Computed values

We ran r²SCAN on r²SCAN+rVV10 geometries on a C atom (bonded to 3 H and O) of intact adsorbed MeOH on hydroxylated monoclinic HfO2(-111), with 2.3 terminal OH and 2.3 bridging OH per nm² (coverage 0.76 per nm²) and found that its Bader atomic charge q(C) in the electronic ground state is 0.49 e, its net Bader charge of the core-ionized carbon atom, core-hole charge included is -0.58 e and its screening electrons gained by the adsorbate with the core hole (Bader count, which overstates charge transfer) is 0.14. We ran r²SCAN on r²SCAN+rVV10 geometries on a C atom (in C10H14IrO4; bonded to H and 2 C; C-C 1.39 to 1.42 Å) of the adsorbed product of the step O-H* + Ir(acac)3 → O-Ir(acac)2* + Hacac on hydroxylated (0001) surface of α-Al$_2$O$_3$ with a bridging OH density of 15.3 nm⁻² (coverage = 0.73/nm2) (remark: the product may have lower forms) and found that its Bader atomic charge q(C) in the electronic ground state is 0.01 e, its net Bader charge of the core-ionized carbon atom, core-hole charge included is -1.25 e and its screening electrons gained by the adsorbate with the core hole (Bader count, which overstates charge transfer) is 0.17. When a C atom (in C2H7N, which has no bond to the surface; bonded to 3 H and N; one of 2 alike) of reacted Sn(NMe2)4 (split into C6H18N3Sn (on Ru) and C2H7N (with H from the slab, with no bond to the surface)) on Ru(0001) surface with a monolayer of hydrogen adsorbed at fcc hollow sites (coverage = 0.99/nm2) is calculated with r²SCAN on r²SCAN+rVV10 geometries (remark: other products may be lower; a charge-transfer final state, so the main line may lie higher), the net Bader charge of the core-ionized carbon atom, core-hole charge included is -0.80 e and the screening electrons gained by the adsorbate with the core hole (Bader count, which overstates charge transfer) is 0.50. We ran r²SCAN on r²SCAN+rVV10 geometries on a C atom (bonded to O and 2 C) of intact adsorbed hexafluoroacetylacetone (enol) on clean m-ZrO$_2$(-111) (coverage = 0.75/nm2) (remark: at best metastable, as a reacted form is lower) and found that its Bader atomic charge q(C) in the electronic ground state is 0.65 e, its net Bader charge of the core-ionized carbon atom, core-hole charge included is -0.43 e and its screening electrons gained by the adsorbate with the core hole (Bader count, which overstates charge transfer) is 0.23. We ran r²SCAN on r²SCAN+rVV10 geometries on a C atom (in C6H10; bonded to 2 H and 2 C; one of 2 alike) of reacted 3-hexyne (turned into C6H10Cl (with Cl from the slab, on Si)) on chlorine-passivated Si(100)-2×1 surface with a single Cl on every dimer atom (coverage = 0.85/nm2) (remark: other products may be lower) and found that its Bader atomic charge q(C) in the electronic ground state is 0.04 e, its net Bader charge of the core-ionized carbon atom, core-hole charge included is -1.07 e, its screening electrons gained by the adsorbate with the core hole (Bader count, which overstates charge transfer) is 0.28 and its highest minus lowest initial-state C 1s core-level shift (CLS) among like atoms is 0.16 eV. We ran r²SCAN on r²SCAN+rVV10 geometries on a C atom (bonded to 3 H and C; C-C 1.53 Å; 0.3 Å below the adsorbate-free surface's top heavy atom) of intact adsorbed GaEt3 on bare non-crystalline InGaZnO$_4$ (coverage = 0.86/nm2) (remark: one small patch, and a learned potential made the glass; partly dissociated, with a bond stretched by over 18%; at best metastable, as a reacted form is lower) and found that its Bader atomic charge q(C) in the electronic ground state is -0.04 e, its net Bader charge of the core-ionized carbon atom, core-hole charge included is -1.12 e and its screening electrons gained by the adsorbate with the core hole (Bader count, which overstates charge transfer) is 0.11. When a surface C atom (bonded to 3 H and Si; 0.5 Å below the surface's top heavy atom; one of 4 alike) of CH$_3$-capped (101) facet of SiO$_2$ in the α-cristobalite phase with 4.9 Si–CH$_3$ bonds per nm² is calculated with r²SCAN on r²SCAN+rVV10 geometries, the Bader atomic charge q(C) in the electronic ground state is -0.79 e and the net Bader charge of the core-ionized carbon atom, core-hole charge included is -1.42 e. We ran r²SCAN on r²SCAN+rVV10 geometries on a C atom (in CF; bonded to F, and to Ru of the surface) of reacted CF3 (split into CF (on Ru) and 2 × F (on Al and Ru)) on bare RuAl(110) (coverage 1.00 per nm²) (remark: other products may be lower) and found that its Bader atomic charge q(C) in the electronic ground state is 0.45 e, its net Bader charge of the core-ionized carbon atom, core-hole charge included is -0.08 e and its screening electrons gained by the adsorbate with the core hole (Bader count, which overstates charge transfer) is 1.22. When a C atom (in CH3Cl2Si; bonded to 3 H and Si) of reacted SiMeCl3 (split into CH3Cl2Si (on Co and Si) and Cl (on Co and Si)) on Si-terminated bare CoSi$_2$(111) surface (outermost trilayer Si-Co-Si) (coverage = 0.91/nm2) is calculated with r²SCAN on r²SCAN+rVV10 geometries (remark: other products may be lower), the Bader atomic charge q(C) in the electronic ground state is -0.78 e, the net Bader charge of the core-ionized carbon atom, core-hole charge included is -1.42 e and the screening electrons gained by the adsorbate with the core hole (Bader count, which overstates charge transfer) is 0.58. We ran r²SCAN on a single C atom inserted into amorphous Ru$_{50}$Ta$_{50}$ (in one cell, at the most stable site, with nearby atoms Ru 2.10, Ta 2.14, Ta 2.15, Ru 2.17, Ta 2.17, Ta 2.21 Å away) (remark: a learned potential made the glass) and found that its Bader effective charge of C is -1.58 e, its approximate V̄_C per atom is 5.5 Å^3 and its largest single-atom displacement in the host matrix (species: Ta) is 0.45 angstrom. We ran r²SCAN on r²SCAN+rVV10 geometries on a C atom (in C4H12HfN2; bonded to 3 H and N; C-N 1.46 Å) of the adsorbed product of the step Hf(NMe2)3* → Hf(NMe2)2* + NMe2* (earlier: Hf(NMe2)4 dissociates at its bond to NMe2) on bare wurtzite ZnO(10-10) (coverage 0.75 per nm²) (remark: the product may have lower forms) and found that its Bader atomic charge q(C) in the electronic ground state is 0.34 e, its net Bader charge of the core-ionized carbon atom, core-hole charge included is -0.78 e and its screening electrons gained by the adsorbate with the core hole (Bader count, which overstates charge transfer) is 0.19. When a C atom (in CH3In; bonded to 3 H and In) of reacted InMe3 (split into CH3In (on Rh) and 2 × CH3 (on Rh)) on bare Rh(111) surface (coverage = 1.01/nm2) is calculated with r²SCAN on r²SCAN+rVV10 geometries (remark: other products may be lower), the Bader atomic charge q(C) in the electronic ground state is -0.40 e. We ran r²SCAN on C on N's site next to Ge on Si's site in β-Si3N4 [P63/m] (charge +1, on the N site with 3 Si at 1.73 Å, atom: C with 1 N at 1.69 Å, 2 Si at 1.89 to 1.90 Å and 1 Ge at 1.95 Å, part of the defect) and found that its ground-state q$_{Bader}$(C) is -1.50 e. We ran r²SCAN on an added C atom (bonded to 1 Ti at 1.88 Å and 3 Hf at 2.22 to 2.38 Å; 2.2 Å into the monoclinic HfO2(010) from the electrode's outer plane) at C on O's site (2.2 Å into the monoclinic HfO2(010) from the electrode's outer plane) in a stack of metal-insulator-metal stack of monoclinic (010) HfO$_2$ with (001) TiN electrodes and an additional oxygen dose of 3.7 × 10¹⁴ atoms/cm² (remark: one small model of the interface) and found that its net atomic charge of C from Bader analysis of the ground state is -1.78 e and its electron gain on the core-hole atom in bands within about 1 eV of the Fermi level is 0.00. We ran r²SCAN on r²SCAN+rVV10 geometries on a C atom (bonded to 3 H and N; one of 8 alike) of intact adsorbed Zr(NMe2)4 on Ir(111), with a quarter layer of O in fcc hollows (2×2) (coverage 0.98 per nm²) and found that its Bader atomic charge q(C) in the electronic ground state is 0.28 e, its net Bader charge of the core-ionized carbon atom, core-hole charge included is -0.82 e, its screening electrons gained by the adsorbate with the core hole (Bader count, which overstates charge transfer) is 0.51 and its highest minus lowest initial-state C 1s core-level shift (CLS) among like atoms is 0.46 eV. We ran r²SCAN on r²SCAN+rVV10 geometries on a C atom (bonded to H and 2 C; one of 2 alike) of gaseous bis(acetylacetonato)tin (Sn(acac)2) (isolated gas-phase molecule) and found that its Bader atomic charge q(C) in the electronic ground state is 0.02 e and its net Bader charge of the core-ionized carbon atom, core-hole charge included is -1.25 e. We ran r²SCAN on r²SCAN+rVV10 geometries on a C atom (in C2H5S; bonded to 2 H, C and S) of the adsorbed product of the step EtSH → SEt* + H* (EtSH dissociates at a bond to H) on bare Mo(110) (coverage 0.89 per nm²) (remark: the product may have lower forms) and found that its Bader atomic charge q(C) in the electronic ground state is -0.07 e, its net Bader charge of the core-ionized carbon atom, core-hole charge included is -1.05 e and its screening electrons gained by the adsorbate with the core hole (Bader count, which overstates charge transfer) is 0.72. We ran r²SCAN on r²SCAN+rVV10 geometries on a C atom (bonded to O and Ni; one of 2 alike) of intact adsorbed Ni(CO)4 on clean NiAl(110) surface (coverage = 1.08/nm2) (remark: partly dissociated, with a bond stretched by over 18%; at best metastable, as a reacted form is lower) and found that its Bader atomic charge q(C) in the electronic ground state is 0.98 e, its net Bader charge of the core-ionized carbon atom, core-hole charge included is 0.33 e and its screening electrons gained by the adsorbate with the core hole (Bader count, which overstates charge transfer) is 0.95. We ran r²SCAN on the $\mathrm{C_{O}}$–$\mathrm{H_{i}}$ pair in HZO (HfZrO$_4$) [Pc] (polar orthorhombic phase, Hf and Zr in alternate (001) planes, charge +3, on the O site with 2 Zr at 2.04 to 2.16 Å and 1 Hf at 2.13 Å, atom: C with 1 H at 1.09 Å, 2 O at 1.45 to 1.46 Å, 1 Hf at 2.22 Å and 2 Zr at 2.54 to 2.65 Å, part of the defect) and found that its ground-state q$_{Bader}$(C) is 0.42 e. When a C atom (in CH3O3S; bonded to 3 H and S) of the adsorbed product of the step OH* + MeSO3H → O3SMe* + H2O on (111) facet of MgO, hydroxylated to 13.1 bridging OH per nm² (coverage = 1.09/nm2) is calculated with r²SCAN on r²SCAN+rVV10 geometries (remark: the product may have lower forms), the Bader atomic charge q(C) in the electronic ground state is -0.16 e, the net Bader charge of the core-ionized carbon atom, core-hole charge included is -1.20 e and the screening electrons gained by the adsorbate with the core hole (Bader count, which overstates charge transfer) is 0.11. We ran r²SCAN on r²SCAN+rVV10 geometries on a C atom (bonded to H, N and 2 C; one of 2 alike) of intact adsorbed SiH3(NiPr2) on bare Cu(111) (coverage 1.14 per nm²) (remark: at best metastable, as a reacted form is lower; the hole is probably overscreened in this small cell) and found that its net Bader charge of the core-ionized carbon atom, core-hole charge included is -0.72 e and its screening electrons gained by the adsorbate with the core hole (Bader count, which overstates charge transfer) is 0.51. When a C atom (bonded to H and 2 C; one of 5 alike) of intact adsorbed aniline on bare Al(111) surface (coverage = 0.91/nm2) is calculated with r²SCAN on r²SCAN+rVV10 geometries, the Bader atomic charge q(C) in the electronic ground state is -0.08 e, the net Bader charge of the core-ionized carbon atom, core-hole charge included is -1.27 e, the screening electrons gained by the adsorbate with the core hole (Bader count, which overstates charge transfer) is 0.79 and the highest minus lowest initial-state C 1s core-level shift (CLS) among like atoms is 0.19 eV.